Simulation summary

With r2SCAN, we obtain for tetragonal Hf3 O8 Sn1 (I$\bar{4}$2m) a lowest optical phonon frequency at Γ (imaginary shown as negative) of 42.20 cm⁻¹, an ε$_{∞}$ (isotropic average) of 4.671, a n$_{∞}$ (orientational average) of 2.161 and an extraordinary minus ordinary refractive index of -0.095.